Simulation summary

Compound  System  Method  Remark  Result
polar Pca2₁ ZrO₂ containing Al on 6.25% of cation sites together with compensating O-site vacancies on 1.56% of O sites  +2% biaxial strain relative to the polar phase's (001) plane, lowest-energy orientation for this phase, one Zr₃₀Al₂O₆₃ SQS cell  r2SCAN+rVV10  -  effective coordination number (ECN) of Al 5.0; average first-shell bond length of Al 1.901 Å; effective coordination number (ECN) of Zr 6.4; average first-shell bond length of Zr 2.141 Å; effective coordination number (ECN) of O 3.2; average first-shell bond length of O 2.122 Å
AlN:Lu (33.3 cat%), layered hexagonal structure with the layers fixed flat  zero stress, one Al₃₂Lu₁₆N₄₈ special quasirandom structure (SQS)  r2SCAN+rVV10  -  effective coordination number (ECN) of Al 4.2; average first-shell bond length of Al 1.976 Å; effective coordination number (ECN) of Lu 4.8; average first-shell bond length of Lu 2.191 Å; effective coordination number (ECN) of N 4.2; average first-shell bond length of N 2.029 Å
Al-doped monoclinic HfO₂ (P21/c) with Al on 6.25% of cation sites and charge-compensating vacancies on 1.56% of O sites  +3% biaxial strain relative to the polar phase's (001) plane, lowest-energy orientation for this phase, one Hf₃₀Al₂O₆₃ SQS cell  r2SCAN+rVV10  -  effective coordination number (ECN) of Al 5.0; average first-shell bond length of Al 1.919 Å; effective coordination number (ECN) of Hf 6.5; average first-shell bond length of Hf 2.121 Å; effective coordination number (ECN) of O 3.3; average first-shell bond length of O 2.110 Å
AlN, layered hexagonal, buckling suppressed by constraint, cation-site dopants Mg (25%) and Ta (12.5%)  zero stress, one Al₃₀Mg₁₂Ta₆N₄₈ special quasirandom structure (SQS)  r2SCAN+rVV10  -  effective coordination number (ECN) of Al 4.5; average first-shell bond length of Al 1.962 Å; effective coordination number (ECN) of Ta 4.7; average first-shell bond length of Ta 2.004 Å; effective coordination number (ECN) of Mg 4.8; average first-shell bond length of Mg 2.083 Å
AlN:B (16.7 cat%), layered hexagonal structure with the layers fixed flat  epitaxially strained to the (0001) plane of the wurtzite phase at +2% biaxial strain, single Al₄₀B₈N₄₈ SQS  r2SCAN+rVV10  -  effective coordination number (ECN) of Al 3.7; average first-shell bond length of Al 1.862 Å; effective coordination number (ECN) of B 2.8; average first-shell bond length of B 1.497 Å; effective coordination number (ECN) of N 2.9; average first-shell bond length of N 1.728 Å
wurtzite-type AlN with indium substituted on 16.7% of the cation sites  (0001) film, +2% epitaxial strain, one Al₄₀In₈N₄₈ SQS supercell  r2SCAN+rVV10  -  effective coordination number (ECN) of Al 4.0; average first-shell bond length of Al 1.919 Å; effective coordination number (ECN) of In 4.0; average first-shell bond length of In 2.135 Å; effective coordination number (ECN) of N 3.8; average first-shell bond length of N 1.937 Å
rock salt Al0.67Sc0.33N with Mg on 2.08% of the cation sites and O on 2.08% of the anion sites  stress-free, one quasi-random Al31Sc16MgN47O cell  r2SCAN+rVV10  -  effective coordination number (ECN) of Al 5.8; average first-shell bond length of Al 2.066 Å; effective coordination number (ECN) of Sc 5.9; average first-shell bond length of Sc 2.162 Å; effective coordination number (ECN) of Mg 5.8; average first-shell bond length of Mg 2.144 Å
layered hexagonal (held flat) AlN with B on 16.7% of the cation sites and Y on 16.7% of the cation sites  stress-free, one quasi-random Al32B8Y8N48 cell  r2SCAN+rVV10  -  effective coordination number (ECN) of Al 3.9; average first-shell bond length of Al 1.923 Å; effective coordination number (ECN) of B 2.4; average first-shell bond length of B 1.429 Å; effective coordination number (ECN) of Y 4.5; average first-shell bond length of Y 2.243 Å
antipolar orthorhombic (Pbca) ZrO2 with Al on 6.25% of the cation sites, compensating vacancies on 1.56% of the O sites and uncompensated vacancies on 1.56% of the O sites  stress-free, one quasi-random Zr30Al2O62 cell  r2SCAN+rVV10  -  effective coordination number (ECN) of Al 4.9; average first-shell bond length of Al 1.905 Å; effective coordination number (ECN) of Zr 6.6; average first-shell bond length of Zr 2.142 Å; effective coordination number (ECN) of O 3.3; average first-shell bond length of O 2.122 Å
AlN, layered hexagonal, buckling suppressed by constraint, cation-site dopants Zn (4.17%) and Hf (4.17%)  zero stress, one Al₄₄Zn₂Hf₂N₄₈ special quasirandom structure (SQS)  r2SCAN+rVV10  -  effective coordination number (ECN) of Al 4.6; average first-shell bond length of Al 1.948 Å; effective coordination number (ECN) of Zn 4.7; average first-shell bond length of Zn 2.072 Å; effective coordination number (ECN) of Hf 4.9; average first-shell bond length of Hf 2.072 Å
antimony-doped zinc blende AlN, 16.7 at.% on the cation sublattice  zero stress, one Al₄₀Sb₈N₄₈ special quasirandom structure (SQS)  r2SCAN+rVV10  -  effective coordination number (ECN) of Al 4.0; average first-shell bond length of Al 1.904 Å; effective coordination number (ECN) of Sb 3.6; average first-shell bond length of Sb 2.183 Å; effective coordination number (ECN) of N 3.6; average first-shell bond length of N 1.917 Å
zinc blende AlN with Yb on 4.17% of the cation sites  stress-free, one quasi-random Al46Yb2N48 cell  r2SCAN+rVV10  -  effective coordination number (ECN) of Al 4.0; average first-shell bond length of Al 1.895 Å; effective coordination number (ECN) of Yb 4.0; average first-shell bond length of Yb 2.138 Å; effective coordination number (ECN) of N 3.9; average first-shell bond length of N 1.899 Å
tetragonal (P42/nmc) Hf0.5Zr0.5O2 with Al on 6.25% of the cation sites and compensating vacancies on 1.56% of the O sites  clamped to the polar phase's (001) plane at -1% biaxial strain, in its own lowest orientation, one quasi-random Hf15Zr15Al2O63 cell  r2SCAN+rVV10  -  effective coordination number (ECN) of Al 4.0; average first-shell bond length of Al 1.810 Å; effective coordination number (ECN) of Hf 6.2; average first-shell bond length of Hf 2.111 Å; effective coordination number (ECN) of Zr 6.7; average first-shell bond length of Zr 2.145 Å
wurtzite AlN co-doped with Zn (33.3% of cation sites) and V (16.7% of cation sites)  zero stress, one Al₂₄Zn₁₆V₈N₄₈ special quasirandom structure (SQS)  r2SCAN+rVV10  -  effective coordination number (ECN) of Al 3.9; average first-shell bond length of Al 1.887 Å; effective coordination number (ECN) of V 3.8; average first-shell bond length of V 1.822 Å; effective coordination number (ECN) of Zn 3.8; average first-shell bond length of Zn 2.000 Å
AlN, layered hexagonal, buckling suppressed by constraint, cation-site dopants Zn (12.5%) and Ti (12.5%)  zero stress, one Al₃₆Zn₆Ti₆N₄₈ special quasirandom structure (SQS)  r2SCAN+rVV10  -  effective coordination number (ECN) of Al 4.5; average first-shell bond length of Al 1.946 Å; effective coordination number (ECN) of Ti 4.6; average first-shell bond length of Ti 1.977 Å; effective coordination number (ECN) of Zn 4.7; average first-shell bond length of Zn 2.069 Å
AlN, layered hexagonal, buckling suppressed by constraint, cation-site dopants Ca (4.17%) and Ta (2.08%)  zero stress, one Al₄₅Ca₂TaN₄₈ special quasirandom structure (SQS)  r2SCAN+rVV10  -  effective coordination number (ECN) of Al 4.6; average first-shell bond length of Al 1.952 Å; effective coordination number (ECN) of Ca 5.0; average first-shell bond length of Ca 2.202 Å; effective coordination number (ECN) of Ta 4.8; average first-shell bond length of Ta 1.993 Å
wurtzite AlN with Mg on 25% of the cation sites and V on 12.5% of the cation sites  stress-free, one quasi-random Al30Mg12V6N48 cell  r2SCAN+rVV10  -  effective coordination number (ECN) of Al 3.8; average first-shell bond length of Al 1.890 Å; effective coordination number (ECN) of V 3.9; average first-shell bond length of V 1.821 Å; effective coordination number (ECN) of Mg 3.9; average first-shell bond length of Mg 2.029 Å
h-BN-like bulk Al₀.₆₇Sc₀.₃₃N (layers kept flat) with 6.25% of the cations replaced by Ca and 2.08% of the N atoms removed for charge compensation  zero stress, one Al₂₉Sc₁₆Ca₃N₄₇ special quasirandom structure (SQS)  r2SCAN+rVV10  -  effective coordination number (ECN) of Al 4.4; average first-shell bond length of Al 1.974 Å; effective coordination number (ECN) of Sc 4.7; average first-shell bond length of Sc 2.116 Å; effective coordination number (ECN) of Ca 4.4; average first-shell bond length of Ca 2.275 Å
wurtzite AlN with Lu on 16.7% of the cation sites  (0001) film at +1% biaxial strain, one quasi-random Al40Lu8N48 cell  r2SCAN+rVV10  -  effective coordination number (ECN) of Al 4.0; average first-shell bond length of Al 1.912 Å; effective coordination number (ECN) of Lu 4.0; average first-shell bond length of Lu 2.161 Å; effective coordination number (ECN) of N 3.8; average first-shell bond length of N 1.931 Å
polar orthorhombic (Pca21) HfO2 with Al on 12.5% of the cation sites, Ti on 6.25% of the cation sites and compensating vacancies on 3.12% of the O sites  stress-free, one quasi-random Hf26Al4Ti2O62 cell  r2SCAN+rVV10  the polar phase is strongly distorted  effective coordination number (ECN) of Al 5.0; average first-shell bond length of Al 1.888 Å; effective coordination number (ECN) of Hf 6.3; average first-shell bond length of Hf 2.111 Å; effective coordination number (ECN) of Ti 4.9; average first-shell bond length of Ti 1.942 Å
wurtzite-type AlN with erbium substituted on 8.33% of the cation sites  zero stress, one Al₄₄Er₄N₄₈ special quasirandom structure (SQS)  r2SCAN+rVV10  -  effective coordination number (ECN) of Al 4.0; average first-shell bond length of Al 1.898 Å; effective coordination number (ECN) of Er 4.0; average first-shell bond length of Er 2.174 Å; effective coordination number (ECN) of N 3.8; average first-shell bond length of N 1.906 Å
layered hexagonal (held flat) Al0.75Sc0.25N with La on 16.7% of the cation sites  clamped to the wurtzite phase's (0001) plane at -2% biaxial strain, one quasi-random Al28Sc12La8N48 cell  r2SCAN+rVV10  -  effective coordination number (ECN) of Al 3.5; average first-shell bond length of Al 1.854 Å; effective coordination number (ECN) of La 3.8; average first-shell bond length of La 2.361 Å; effective coordination number (ECN) of Sc 4.0; average first-shell bond length of Sc 2.079 Å
wurtzite Al₀.₇₅Sc₀.₂₅N co-doped with Mg (4.17% of cation sites) and Hf (4.17% of cation sites)  zero stress, one Al₃₂Sc₁₂Hf₂Mg₂N₄₈ special quasirandom structure (SQS)  r2SCAN+rVV10  -  effective coordination number (ECN) of Al 4.0; average first-shell bond length of Al 1.904 Å; effective coordination number (ECN) of Hf 4.0; average first-shell bond length of Hf 2.038 Å; effective coordination number (ECN) of Sc 4.0; average first-shell bond length of Sc 2.079 Å
wurtzite AlN co-doped with Zn (25% of cation sites) and Hf (25% of cation sites)  zero stress, one Al₂₄Zn₁₂Hf₁₂N₄₈ special quasirandom structure (SQS)  r2SCAN+rVV10  -  effective coordination number (ECN) of Al 3.9; average first-shell bond length of Al 1.900 Å; effective coordination number (ECN) of Zn 3.8; average first-shell bond length of Zn 2.037 Å; effective coordination number (ECN) of Hf 4.0; average first-shell bond length of Hf 2.052 Å